crystal & system & theory & remark & segregation energy from its most stable site in bulk Ir (negative if bound) (most stable site) [eV] \\
\hline
Mn at the Σ3(111)[1$\bar{1}$0] coherent twin boundary in fcc Ir & 1.3 solutes per nm² of boundary & RPBE & the same calculation in r2SCAN missed its lab check & -0.10 \\